With transition-state theory on r2SCAN+rVV10, we obtain for the reaction C2H5* + H* → C2H6(g) (recombinative desorption) at two top atoms that face each other across a trough (In-C2H5 and As-H) on otherwise uncovered (110) surface of InAs (1.57 nm² surface cell) (remark: this method missed its lab check on barriers) a log10(k/s⁻¹) at 400 °C of 6.5, a log10(k/s⁻¹) at 550 °C of 7.6 and a log10(k/s⁻¹) at 700 °C of 8.3. With transition-state theory on r2SCAN+rVV10, we obtain for the etch step (*Ge)2(*GeH)Ge(SH) + HF(g) + HF(g) → (*Ge)2(*GeH)GeF + HF(g) + H2S(g) (HF replacing SH, with a second HF as the proton's relay) on Ge(100)-(2×1) with one SH and one H on each dimer, all SH on the same side of the dimer row (initial geometry of the site Ge: Ge–S 2.26 Å, Ge–Ge 2.45, 2.46 and 2.50 Å, 1.28 nm² in-plane cell) (remark: this method missed its lab check on barriers; the products lie above the transition state) a log10 k (k in s⁻¹) at 25 °C, starting from the adsorbed state of -2.9, a log10 k (k in s⁻¹) at 250 °C, starting from the adsorbed state of 3.5 and a log10 k (k in s⁻¹) at 600 °C, starting from the adsorbed state of 6.9. With transition-state theory on HSE06-D3(BJ)//r2SCAN+rVV10, we obtain for the reaction SH* → S* + H* (decomposition of an adsorbed fragment; the group's H moves to a surface As atom that is bonded to its site) at two bonded surface atoms (Ga-SH and As-H) on otherwise uncovered (110) surface of GaAs (1.35 nm² surface cell) (remark: r2SCAN+rVV10 missed its lab check on barriers) a log10(k/s⁻¹) at 400 °C of -2.0, a log10(k/s⁻¹) at 550 °C of 0.7 and a log10(k/s⁻¹) at 700 °C of 2.5. Calculations on the etch step *OH + *OH → *O + H2O(g) (H2O forming from OH and a neighbouring OH; once the site has reacted with 2 HCl) on pristine RuO2(110) surface (1.18 nm² surface cell) with transition-state theory on RPBE//r2SCAN+rVV10 (remark: not checked against measurements; its electronic state is in doubt; r2SCAN+rVV10's magnetism here may be an artefact; the initial surface may have a lower form; the products lie above the transition state) yield a log10(k/s⁻¹) for barrier crossing at 25 °C of -15.8, a log10(k/s⁻¹) for barrier crossing at 250 °C of -3.1 and a log10(k/s⁻¹) for barrier crossing at 600 °C of 3.7. With transition-state theory on HSE06-D3(BJ)//r2SCAN+rVV10, we obtain for the etch step (*N)2SiF2 + HCl(g) → (*N)SiClF2 + *NH (HCl breaking the Si-N back bond; once the site has reacted with 1 HF) on Si3N4 (amorphous, surface NH2: 4.3 nm⁻², surface NH: 4.3 nm⁻²) (attack on the 1.73 Å bond of the Si with pre-reaction bonds to F (1.59, 1.61 Å) and N (1.73, 1.75 Å), in a cell of 1.16 nm²) (remark: r2SCAN+rVV10 missed its lab check on barriers; a higher saddle may lie on the way; a proton is already shared or passed in the adsorbed state; its edge-sharing tetrahedra may be unusually reactive; one patch of a glass that a learned potential made; one site of one small amorphous model; the surface is metastable, as it has a lower form) a log₁₀ of the surface reaction rate constant k (s⁻¹) from the adsorbed state at 25 °C of -19.6, a log₁₀ of the surface reaction rate constant k (s⁻¹) from the adsorbed state at 250 °C of -6.0 and a log₁₀ of the surface reaction rate constant k (s⁻¹) from the adsorbed state at 600 °C of 1.3. Calculations on the ligand transfer F* + AlCl(CH3)2 → CH3* + AlFCl(CH3), which hands CH3 to a top In atom (originally bonded to 3 O and 3 F; already with 2 CH3 in place of as many F; already 2.7 Å from its original site) on fluorinated (111)-oriented slab of bixbyite In2O3 with 3.4 × 10¹⁴ fluorine atoms per cm² (1.78 nm² surface cell) with transition-state theory on RPBE//r2SCAN+rVV10 (remark: r2SCAN+rVV10 missed its lab check on barriers; the barrier may be largely the molecule's release from another site; the reagent may bind far more strongly at the surface's O) yield a log10 k (k in s⁻¹) at 150 °C, starting from the adsorbed state of -3.6, a log10 k (k in s⁻¹) at 250 °C, starting from the adsorbed state of -0.6 and a log10 k (k in s⁻¹) at 350 °C, starting from the adsorbed state of 1.4. With transition-state theory on HSE06-D3(BJ)//r2SCAN+rVV10, we obtain for the ligand transfer F* + AlCl(CH3)2 → Cl* + AlF(CH3)2, which hands Cl to the added Zn atom (originally bonded to 5 F) on ZnF2(110) carrying one additional ZnF2 formula unit (1.65 nm² surface cell) (remark: r2SCAN+rVV10 missed its lab check on barriers; a higher saddle may lie on the way; the products lie above the transition state) a log10 k (k in s⁻¹) at 150 °C, starting from the adsorbed state of 9.4, a log10 k (k in s⁻¹) at 250 °C, starting from the adsorbed state of 10.2 and a log10 k (k in s⁻¹) at 350 °C, starting from the adsorbed state of 10.7. Calculations on the reaction (O)2Zr(C5H5)(NMe2)* + H2O → (O)2Zr(C5H5)(OH)* + HNMe2 (co-reactant's ligand exchange; following O-H* + ZrCp(NMe2)3 → O-Zr(C5H5)(NMe2)2* + HNMe2 and then O-H* + O-Zr(C5H5)(NMe2)2* → (O)2Zr(C5H5)(NMe2)* + HNMe2; the grafted Zr is bonded to two O of the surface) on OH-terminated amorphous SiO2 (4.1 OH nm⁻²) (1.45 nm² supercell) with transition-state theory on r2SCAN+rVV10 (remark: this method missed its lab check on barriers; a higher saddle may lie on the way; one patch of a glass that a learned potential made; the reference surface relaxed to a lower form) yield a log10 k for the surface reaction of the adsorbed reactant (k in s⁻¹, 300 °C) of 6.4 and a log10 k for the surface reaction of the adsorbed reactant (k in s⁻¹, 400 °C) of 7.0. Calculations on the reaction Si(SiH3)4(g) → Si(SiH3)3* + SiH3* (dissociative adsorption) at two bonded surface atoms (bare Si and bare Si) on Si(110) slab with the remaining surface sites capped by H atoms (1.25 nm² supercell) with transition-state theory on HSE06-D3(BJ)//r2SCAN+rVV10 with a ωB97M-V cluster correction (remark: r2SCAN+rVV10 missed its lab check on barriers) yield a log10 k for the surface reaction of the adsorbed reactant (k in s⁻¹, 400 °C) of 6.3, a log10 k for the surface reaction of the adsorbed reactant (k in s⁻¹, 600 °C) of 7.7, a log10 k for the surface reaction of the adsorbed reactant (k in s⁻¹, 800 °C) of 8.6 and a log10 k for the surface reaction of the adsorbed reactant (k in s⁻¹, 1000 °C) of 9.3. With transition-state theory on HSE06-D3(BJ)//r2SCAN+rVV10, we obtain for the reaction AsH2* → AsH* + H* (decomposition of an adsorbed fragment; the group's H moves to a surface P atom that is three or more bonds from its site) at two bonded surface atoms (In-AsH2 and P-H) on otherwise clean InP(110) (1.47 nm² cell) (remark: r2SCAN+rVV10 missed its lab check on barriers) a log10(k/s⁻¹) at 400 °C of 3.2, a log10(k/s⁻¹) at 550 °C of 4.8 and a log10(k/s⁻¹) at 700 °C of 5.9. With transition-state theory on ωB97M-V//r2SCAN+rVV10, we obtain for the ligand transfer F* + Hhfac → hfac* + HF, which hands hfac to the added Ga atom (originally bonded to 6 F) on GaF3(01-12) carrying one additional GaF3 formula unit (2.01 nm² surface cell) (remark: r2SCAN+rVV10 missed its lab check on barriers; a bond has opened before the start, over an unknown barrier; a lower path may exist; a surface atom is also pulled from its site; the barrier may be largely the molecule's release from another site) a log10 k (k in s⁻¹) at 150 °C, starting from the adsorbed state of 4.6, a log10 k (k in s⁻¹) at 250 °C, starting from the adsorbed state of 6.4 and a log10 k (k in s⁻¹) at 350 °C, starting from the adsorbed state of 7.6. Calculations on the reaction OH* + AcOH → OAc* + H2O (surface group's replacement) on hydroxylated rutile-phase SnO2(110) bearing 4.7 terminal and 4.7 bridging OH groups per nm² (1.29 nm² surface cell) with transition-state theory on ωB97M-V//r2SCAN+rVV10 (remark: not checked against measurements; sensitive to the slab's thickness) yield a log10 k (s⁻¹) for barrier crossing from the adsorbed state, 300 °C of 3.2 and a log10 k (s⁻¹) for barrier crossing from the adsorbed state, 400 °C of 4.4. With transition-state theory on r2SCAN+rVV10, we obtain for the reaction OH* → O* + H* (decomposition of an adsorbed fragment; the group's H moves to a surface N atom that is three or more bonds from its site, and its O atom bonds to a surface Al atom that is two bonds from its site) at two bonded surface atoms (Al-OH and N-H) on (10-10) face of AlN, otherwise bare (1.23 nm² supercell) (remark: this method missed its lab check on barriers) a log10 of the barrier-crossing rate constant (k in s⁻¹) at 1100 °C of 7.9, a log10 of the barrier-crossing rate constant (k in s⁻¹) at 1350 °C of 8.6 and a log10 of the barrier-crossing rate constant (k in s⁻¹) at 1600 °C of 9.1. Calculations on the ligand transfer O* + COCl2 → O-COCl* + Cl*, which hands Cl to a top Al atom (originally bonded to 3 O) on bare amorphous Al2O3 (1.11 nm² cell) with transition-state theory on RPBE//r2SCAN+rVV10 (remark: not checked against measurements; a higher saddle may lie on the way; one patch of a glass that a learned potential made; the ligand ends on another atom; the saddle covers only a later part of the step) yield a log10 k (k in s⁻¹) at 150 °C, starting from the adsorbed state of 5.1, a log10 k (k in s⁻¹) at 250 °C, starting from the adsorbed state of 6.6 and a log10 k (k in s⁻¹) at 350 °C, starting from the adsorbed state of 7.6. Calculations on the etch step *OH + *OH → *O + H2O(g) (H2O forming from OH and a neighbouring OH; once the site has reacted with 2 HBr) on clean (001)-oriented slab of monoclinic WO3 (1.08 nm² surface cell) with transition-state theory on HSE06-D3(BJ)//r2SCAN+rVV10 (remark: not checked against measurements; the initial surface may have a lower form) yield a log10(k/s⁻¹) for barrier crossing at 25 °C of 1.6, a log10(k/s⁻¹) for barrier crossing at 250 °C of 6.6 and a log10(k/s⁻¹) for barrier crossing at 600 °C of 9.3. With transition-state theory on ωB97M-V//r2SCAN+rVV10, we obtain for the reaction NH3(g) + CH3* → NH2* + CH4(g) (exchange with a surface group; the molecule's H atom bonds to the surface group's C atom, and the rest of the molecule stays on the surface) at a surface Sc atom next to N on otherwise clean GaN(10-10) (a neighbouring N bears H, 1.32 nm² cell) (remark: not checked against measurements) a log10 k (s⁻¹) for barrier crossing from the adsorbed state, 700 °C of 9.7, a log10 k (s⁻¹) for barrier crossing from the adsorbed state, 900 °C of 10.2 and a log10 k (s⁻¹) for barrier crossing from the adsorbed state, 1100 °C of 10.6. With transition-state theory on r2SCAN+rVV10, we obtain for the etch step *RuCl2 + *Cl → RuCl3(g) (the Ru is an adatom, and takes Cl from the terrace) on RuAl(110) with 4.0 Cl per nm² on the terrace (1.00 nm² surface cell) (remark: not checked against measurements; its electronic state is in doubt; r2SCAN+rVV10's magnetism here may be an artefact; the products lie above the transition state) a log10(k/s⁻¹) for barrier crossing at 25 °C of -3.4, a log10(k/s⁻¹) for barrier crossing at 250 °C of 3.5 and a log10(k/s⁻¹) for barrier crossing at 600 °C of 7.2. With transition-state theory on rev-vdW-DF2//r2SCAN+rVV10, we obtain for the etch step *NH2 + *NH → *N + NH3(g) (NH3 forming from NH2 and a neighbouring NH; once the site has reacted with 3 HCl) on bare (001) surface of β-Mo2N (1.44 nm² surface cell) (remark: not checked against measurements; its electronic state is in doubt; r2SCAN+rVV10's magnetism here may be an artefact; the initial surface may have a lower form; the surface is metastable, as it has a lower form) a log10(k/s⁻¹) for barrier crossing at 25 °C of -14.3, a log10(k/s⁻¹) for barrier crossing at 250 °C of -2.3 and a log10(k/s⁻¹) for barrier crossing at 600 °C of 4.1. Calculations on the reaction ZnEt* → Zn* + Et* (further dissociation; following ZnEt2 → ZnEt* + Et*; the grafted Zn is bonded to one O of the surface) on bare wurtzite ZnO(10-10) (1.34 nm² cell) with transition-state theory on r2SCAN+rVV10 (remark: not checked against measurements; a lower path may exist) yield a log10(k/s⁻¹) at 100 °C of -17.1, a log10(k/s⁻¹) at 200 °C of -10.8, a log10(k/s⁻¹) at 300 °C of -6.7 and a log10(k/s⁻¹) at 400 °C of -3.8. Calculations on the reaction AlMe* → Al* + Me* (further dissociation; following AlMe3 → AlMe2* + Me* and then AlMe2* → AlMe* + Me*; the grafted Al is bonded to four W of the surface) on unpassivated W(110) surface (1.13 nm² surface cell) with transition-state theory on RPBE//r2SCAN+rVV10 (remark: not checked against measurements) yield a log10(k/s⁻¹) at 100 °C of -2.6, a log10(k/s⁻¹) at 200 °C of 0.3, a log10(k/s⁻¹) at 300 °C of 2.2 and a log10(k/s⁻¹) at 400 °C of 3.5. Calculations on the reaction TiCl4 → TiCl3* + Cl* (dissociative adsorption) on pristine TiN(100) surface (1.16 nm² surface cell) with transition-state theory on rev-vdW-DF2//r2SCAN+rVV10 (remark: r2SCAN+rVV10 missed its lab check on barriers; a structure isn't fully relaxed) yield a log10 k (s⁻¹) for barrier crossing from the adsorbed state, 100 °C of -3.0, a log10 k (s⁻¹) for barrier crossing from the adsorbed state, 200 °C of 0.5, a log10 k (s⁻¹) for barrier crossing from the adsorbed state, 300 °C of 2.8 and a log10 k (s⁻¹) for barrier crossing from the adsorbed state, 400 °C of 4.4. Calculations on the reaction SiH3(NSi2H6) → SiH3* + NSi2H6* (dissociative adsorption) on bare HfO2(-111) (monoclinic) (1.31 nm² supercell) with transition-state theory on rev-vdW-DF2//r2SCAN+rVV10 (remark: r2SCAN+rVV10 missed its lab check on barriers; a higher saddle may lie on the way) yield a log10 k for the surface reaction of the adsorbed reactant (k in s⁻¹, 100 °C) of 10.8, a log10 k for the surface reaction of the adsorbed reactant (k in s⁻¹, 200 °C) of 11.4, a log10 k for the surface reaction of the adsorbed reactant (k in s⁻¹, 300 °C) of 11.7 and a log10 k for the surface reaction of the adsorbed reactant (k in s⁻¹, 400 °C) of 12.0. With transition-state theory on HSE06-D3(BJ)//r2SCAN+rVV10, we obtain for the reaction SbH3(g) → SbH2* + H* (dissociative adsorption; SbH2 goes to the Ge atom and H to the Sn atom) at neighbouring atoms of two dimers in one row (bare Ge and bare Sn) on clean Ge(001)-2x1 (2.56 nm² surface cell) (remark: r2SCAN+rVV10 missed its lab check on barriers; a barrierless path may exist) a log10 k (s⁻¹) for barrier crossing from the adsorbed state, 300 °C of 7.9, a log10 k (s⁻¹) for barrier crossing from the adsorbed state, 400 °C of 8.5 and a log10 k (s⁻¹) for barrier crossing from the adsorbed state, 500 °C of 8.9.